Crystal; Space group; Functional; ħω_max [meV]
ScTiCu4In2; P4/mmm; r2SCAN; 32
InZnSr₃; Cmcm, No. 63; r2SCAN; 16